First-principles data

Q: What does r2SCAN give for W5Si3 (I4/mcm) (W5Si3-type structure, in shear on (010) along [001], other stresses relaxed)?
A: The distance between the W-Si neighbours that the load stretches most (at 0% shear strain) is 2.823 Å, the distance between the W-Si neighbours that the load stretches most (at 1.4% shear strain) is 2.844 Å, the distance between the W-Si neighbours that the load stretches most (at 3.5% shear strain) is 2.876 Å, the distance between the W-Si neighbours that the load stretches most (at 7% shear strain) is 2.930 Å, the distance between the W-Si neighbours that the load stretches most (at 10.5% shear strain) is 2.986 Å and the distance between the W-Si neighbours that the load stretches most (at 14% shear strain) is 3.048 Å.